Co3Si (P63/mmc) | PBEsol+DMFT | max. long-lived d moment (PM state): 0.272 μ_B | maximum instantaneous local moment of a d shell: 1.435 μ_B
K2CuNiF6 (I4/mmm), Zn substituting for Cu, 1 in 4 | PBEsol+DMFT | max. long-lived d moment (PM state): 1.917 μ_B | maximum instantaneous local moment of a d shell: 1.937 μ_B
Cs2Ag2TiS4 (P4_2/mcm), Nb substituting for Ti, 1/4 substitution | PBEsol+DMFT | max. long-lived d moment (PM state): 0.875 μ_B | maximum instantaneous local moment of a d shell: 1.751 μ_B
MgAg2MnO4 (P2/m), neutral Ag-on-Mn antisite defect, 32-atom simulation cell | PBEsol+DMFT | max. long-lived d moment (PM state): 2.988 μ_B | maximum instantaneous local moment of a d shell: 3.185 μ_B
Mn2Fe2Co (R-3m), (10-11) facet, 4.2 Å thick layer | PBEsol+DMFT | max. long-lived d moment (PM state): 2.728 μ_B | maximum instantaneous local moment of a d shell: 3.151 μ_B
Zr2RhPt3Si4 (P-4m2), neutral Si vacancy (site 3 of 3), 40-atom simulation cell | PBEsol+DMFT | max. long-lived d moment (PM state): 0.025 μ_B | maximum instantaneous local moment of a d shell: 1.192 μ_B
CaCrF5 (C2/c) | PBEsol+DMFT | max. long-lived d moment (PM state): 2.933 μ_B | maximum instantaneous local moment of a d shell: 3.014 μ_B
AlB2-type ZrB2 (P6/mmm), Nb substituting for Zr, 1/8 substitution | PBEsol+DMFT | max. long-lived d moment (PM state): 0.067 μ_B | maximum instantaneous local moment of a d shell: 1.677 μ_B
ErTiGe (P4/nmm) | PBEsol+DMFT | max. long-lived d moment (PM state): 0.323 μ_B | maximum instantaneous local moment of a d shell: 1.660 μ_B | quasiparticle mass enhancement: 1.222
magnesiocoulsonite (MgV2O4) | PBEsol+DMFT (remark: not the ground state) | max. long-lived d moment (PM state): 1.912 μ_B | maximum instantaneous local moment of a d shell: 2.136 μ_B
SrMnRhGe2 (I-4m2), (100) facet, 4.1 Å thick layer | PBEsol+DMFT | max. long-lived d moment (PM state): 3.673 μ_B | maximum instantaneous local moment of a d shell: 3.786 μ_B
Ta2Mo (P4/mmm) | PBEsol+DMFT | max. long-lived d moment (PM state): 0.077 μ_B | maximum instantaneous local moment of a d shell: 1.724 μ_B | quasiparticle mass enhancement: 1.040
V3Mn4Ga (Pmmm) | PBEsol+DMFT | max. long-lived d moment (PM state): 1.198 μ_B | maximum instantaneous local moment of a d shell: 2.319 μ_B
HfZrMoO6 (Cm) | PBEsol+DMFT | max. long-lived d moment (PM state): 1.759 μ_B | maximum instantaneous local moment of a d shell: 2.170 μ_B
CrIr (P4/mmm), (110) facet, 13.1 Å thick layer | PBEsol+DMFT | max. long-lived d moment (PM state): 2.380 μ_B | maximum instantaneous local moment of a d shell: 3.031 μ_B
NiPtBi2O8 (P2/m), Sn substituting for Bi, 1/4 substitution | PBEsol+DMFT | max. long-lived d moment (PM state): 1.476 μ_B | maximum instantaneous local moment of a d shell: 1.673 μ_B
CoCuIn2 (P6/mmm) | PBEsol+DMFT | max. long-lived d moment (PM state): 0.826 μ_B | maximum instantaneous local moment of a d shell: 1.560 μ_B
Hf2MnAu9 (P4/mmm) | PBEsol+DMFT | max. long-lived d moment (PM state): 3.794 μ_B | maximum instantaneous local moment of a d shell: 3.846 μ_B
CoPt2 (I4_1/amd), (001) facet, 11.4 Å thick layer | PBEsol+DMFT | max. long-lived d moment (PM state): 1.895 μ_B | maximum instantaneous local moment of a d shell: 2.016 μ_B
MnN (I4/mmm), Li substituting for Mn, 1/16 substitution | PBEsol+DMFT | max. long-lived d moment (PM state): 3.221 μ_B | maximum instantaneous local moment of a d shell: 3.482 μ_B
Mn3Cu4Ge2 (P-62m) | PBEsol+DMFT | max. long-lived d moment (PM state): 3.201 μ_B | maximum instantaneous local moment of a d shell: 3.417 μ_B
W2FeB2 (P4/mbm), Se substituting for B, 1/12 substitution | PBEsol+DMFT | max. long-lived d moment (PM state): 1.486 μ_B | maximum instantaneous local moment of a d shell: 2.125 μ_B
Mn2Ge (P63/mmc), (10-10) surface, 10.7 Å film | PBEsol+DMFT | max. long-lived d moment (PM state): 3.549 μ_B | maximum instantaneous local moment of a d shell: 3.693 μ_B
CoPd5As (P4/mmm), neutral Co vacancy, 28-atom cell | PBEsol+DMFT | max. long-lived d moment (PM state): 1.927 μ_B | maximum instantaneous local moment of a d shell: 2.029 μ_B
Mn2Rh6B (Fm-3m) | PBEsol+DMFT | max. long-lived d moment (PM state): 3.951 μ_B | maximum instantaneous local moment of a d shell: 4.064 μ_B
NbCo5 (F-43m), Zr substituting for Nb, 1/4 substitution | PBEsol+DMFT | max. long-lived d moment (PM state): 1.424 μ_B | maximum instantaneous local moment of a d shell: 1.798 μ_B
LiBa2RuO6 (Fm-3m) | PBEsol+DMFT | max. long-lived d moment (PM state): 0.449 μ_B | maximum instantaneous local moment of a d shell: 1.744 μ_B | quasiparticle mass enhancement: 1.240
CaRuBi2O8 (P2/m) | PBEsol+DMFT | max. long-lived d moment (PM state): 1.635 μ_B | maximum instantaneous local moment of a d shell: 2.185 μ_B
Ba4Ag4ZnCoO4Se4 (Cmmm) | PBEsol+DMFT | max. long-lived d moment (PM state): 2.896 μ_B | maximum instantaneous local moment of a d shell: 2.925 μ_B
marcasite-type RuN2, C substituting for N, C doping level: 25% | PBEsol+DMFT | max. long-lived d moment (PM state): 0.069 μ_B | maximum instantaneous local moment of a d shell: 1.512 μ_B
VNiGa (I4mm), neutral Ni-on-vanadium antisite defect, 27-atom simulation cell | PBEsol+DMFT | max. long-lived d moment (PM state): 0.441 μ_B | maximum instantaneous local moment of a d shell: 1.954 μ_B
CoZnSnO4 (Imma) | PBEsol+DMFT | max. long-lived d moment (PM state): 2.872 μ_B | maximum instantaneous local moment of a d shell: 2.896 μ_B